Calculated properties

Formula & Symmetry & Functional & Remark & Energy of mixing ΔE_mix (reference states: MgPb4S4Se and MgPb4Te4Se, both in space group C2/m) [meV/atom] \\
\hline
MgPb4Te3SSe & Cm, #8 & LC-ωPBE+SOC & - & 7.247 \\
MgPb4Te2S2Se & C2/m, #12 & LC-ωPBE+SOC & doubtful: the cell and its end members may not have kept one structure & 35.95 \\